Calculated properties

Cs₆Au₄BrCl (I4/mmm) by r2SCAN+D3(BJ) → calculated VBM–CBM gap 2.05 eV